First-principles data

We ran r2SCAN+rVV10 on the reaction [C2H3O2]* + Hf(NO3)4 → NO3* + [C2H3O2]Hf(NO3)3 at a full inhibitor layer of acetic acid (bound by AcOH + OH* → C2H3O2* + H2O; 3.4 per nm²), less one molecule per cell, on amorphous SiO2 surface with an OH density of 4.1 nm⁻² (supercell area of 1.45 nm²) (remark: one patch of a glass that a learned potential made; the slab has a lower form) and found that its qB(reacting Si, TS) from Bader charge analysis is 3.33 e and its qB(reacting Hf, TS) from Bader charge analysis is 2.71 e.